clean TiN(100), tetrakis(dimethylamido)hafnium adsorbed on a full inhibitor layer of ethanol (bound by EtOH → C2H5O* + ½ H2; 6.7 per nm²), less one molecule per cell,, in-plane cell area 1.78 nm²; r2SCAN+rVV10 (remark: not checked against measurements); molecular adsorption energy (negative if bound) -0.73 eV
Sc(CH<sub>3</sub>C(CH<sub>2</sub>)CH<sub>3</sub>)I2 adsorbed on the Al/Sc-terminated Al<sub>3</sub>Sc(111) surface; optB88-vdW//rev-vdW-DF2 (remark: the same calculation in rev-vdW-DF2 missed its lab check); formation energy relative to Sc(s), CH<sub>4</sub>(g), HI(g) and H<sub>2</sub>(g) -3.07 eV
antipolar Pbca phase of HfO<sub>2</sub> with Al substituted on 6.25% of the cation sites and 1.56% of the O sites vacant for charge compensation, film constrained in plane to the (111) net of the polar phase, biaxially strained by +3%, own lowest-energy orientation, alloy modeled by one Hf<sub>30</sub>Al<sub>2</sub>O<sub>63</sub> SQS; r2SCAN+rVV10; effective coordination number of Al 4.8; average bond length of Al 1.914 Å; effective coordination number of Hf 6.6; average bond length of Hf 2.142 Å; effective coordination number of O 3.3; average bond length of O 2.126 Å
isolated neutral Mn–Cu atom pair, state: lowest found, energy reference: free atoms; scalar-relativistic MP2 (remark: not checked against measurements); interaction energy ΔE<sub>int</sub> at 0.25 Å 7807.7 eV; interaction energy ΔE<sub>int</sub> at 0.35 Å 3445.7 eV; interaction energy ΔE<sub>int</sub> at 0.4 Å 2436.0 eV; interaction energy ΔE<sub>int</sub> at 0.45 Å 1675.8 eV; interaction energy ΔE<sub>int</sub> at 0.6 Å 608.2 eV; interaction energy ΔE<sub>int</sub> at 0.7 Å 341.1 eV
cubic In<sub>2</sub>O<sub>3</sub>, Pd substituting for In (Pd<sub>In</sub>), In position of site symmetry S<sub>6</sub>, defect charge +1, defect density 1E20/cm³, electron-phonon scattering not included; HSE06 (partly with r2SCAN force constants) + T-matrix and Boltzmann transport (remark: the same calculation in r2SCAN missed its lab check on dopants that give free carriers; the defect's scattering is probably a little low); defect contribution to the mean phonon scattering rate at 0.5 THz 0.015 ns⁻¹; defect contribution to the mean phonon scattering rate at 1 THz 0.21 ns⁻¹; defect contribution to the mean phonon scattering rate at 1.5 THz 0.94 ns⁻¹; defect contribution to the mean phonon scattering rate at 2 THz 2.8 ns⁻¹; defect contribution to the mean phonon scattering rate at 3 THz 21 ns⁻¹; defect contribution to the mean phonon scattering rate at 4 THz 35 ns⁻¹
glassy InGaZnO<sub>4</sub>, Ga atom (bonded to 4 O; 2.93 Å from the defect) at interstitial H (charge +1; as a hydroxyl; nearest metals Ga at 2.4 Å, Zn at 2.5 Å, Zn at 2.7 Å, Zn at 2.8 Å and Ga at 2.9 Å); LAK on r2SCAN geometries (remark: such values missed their lab check; a learned potential made the glass; includes a lasting rearrangement of the glass; the sign means little, as η is near 1); gallium-71 quadrupolar coupling C_Q -11.3 MHz
amorphous mixed oxide of indium, gallium and zinc in the atomic proportions 1:3:2, nearest metal to an H on metal at an O vacancy holding two H (charge 0); DFT (r2SCAN) (remark: such values missed their lab check; a learned potential made the glass; some sites aren't minima in HSE06; some sites include a lasting rearrangement of the glass); mean absolute ⁷¹Ga quadrupolar coupling constant C_Q over 8 sites where that atom is Ga 18.2 MHz; min abs(C_Q) of ⁷¹Ga for 8 sites with Ga as that atom 8.0 MHz; ⁷¹Ga QCC magnitude (C_Q), max. of 8 sites where the metal is Ga 28.4 MHz; 1σ dispersion of the absolute quadrupole coupling constant C_Q of gallium-71 over 8 sites occupied by gallium 7.9 MHz
wurtzite Al0.67Sc0.33N with Be on 2.08% of the cation sites and O on 2.08% of the anion sites, stress-free, one quasi-random Al31Sc16BeN47O cell, single domain; DFT (r2SCAN) (remark: not checked against measurements); stiffness coefficient C11 303 GPa; stiffness coefficient C12 142 GPa; stiffness coefficient C13 127 GPa; stiffness coefficient C33 209 GPa; stiffness coefficient C44 101 GPa
oxygen vacancy in amorphous Ga–Zn–O (Ga:Zn = 1:5), 150-atom supercell, sample 1; HSE06 (relaxed in HSE06) (remark: a learned potential made the glass; not checked against measurements; the highest saddle's energy is only estimated); long-range migration barrier from the lowest-energy site, charge state +2 1.42 eV
reaction Si(CH3)(OC(CH3)(CHC(CH3)(O)))* → acac* + SiCH3* on Ni(111), acac: acetylacetonate; optB88-vdW//rev-vdW-DF2 (remark: not checked against measurements); reaction energy for separately adsorbed reactants and products 0.39 eV
wurtzite InN, Ni interstitial (Ni<sub>i</sub>); DFT (r2SCAN); Ni–N nearest-neighbour bond length for charge +2 1.95 Å
SiMe3Cl adsorbed on bare α-quartz SiO2(0001), closed by siloxane bridges, coverage 0.70 per nm², intact; ωB97M-V//r2SCAN+rVV10 (remark: not checked against measurements); E<sub>slab</sub>+ads − E<sub>slab</sub> − E<sub>ads</sub>,free -0.38 eV
Ti(CH3CH(CH3)O)2 adsorbed on Al-terminated γ-TiAl(110); rev-vdW-DF2 (remark: this method missed its lab check); formation energy relative to Ti(s), CH<sub>4</sub>(g), H<sub>2</sub>O(g) and H<sub>2</sub>(g) 0.40 eV
isolated neutral H–In atom pair, state: lowest found, energy reference: free atoms; scalar-relativistic MP2 (remark: not checked against measurements); interaction energy ΔE<sub>int</sub> at 1.2 Å 1.699 eV; interaction energy ΔE<sub>int</sub> at 1.3 Å -0.047 eV; interaction energy ΔE<sub>int</sub> at 1.4 Å -1.170 eV
Cl substituting for Al at the metastable form of the coincidence interface of RuAl(110) with O-terminated α-quartz SiO2(0001), one impurity atom per 1.26 nm², near-coincidence match of 10:6 surface cells, in-plane rotation 0°, misfit accommodated by straining SiO<sub>2</sub> 1.1% and -1%; DFT (r2SCAN) (remark: not checked against measurements; an idealized interface, with no sites tried inside the SiO2; the partner has distorted; the clean interface may be only metastable; may not be fully relaxed; the host has moments that may be an artifact; the interface was relaxed in a higher electronic state; the solute relaxes over 1 Å off that site); E<sub>seg</sub> at the most stable segregation site, relative to a substitutional site in bulk RuAl (negative if bound) -4.30 eV
the reaction CH3C(CH)CC(CH2)CH3* + O* → CH3C(CH)CC(CH)CH3* + OH* on Ru(10-11); rev-vdW-DF2; breaking C-H bond distance at the TS 1.56 Å; d(H–O) at the transition state for the incipient bond 1.29 Å; ν‡ (magnitude of the imaginary frequency, fixed slab) 1606 cm-1; net Bader charge of the adsorbate at the transition state -1.50 e; zero-point energy contribution to the forward activation barrier -0.13 eV